First-principles data

Formula, Space group, Theory, Cell volume per atom [A^3/atom]
orthorhombic Hf2PdPt3Au2, C222, PBEsol, 16.3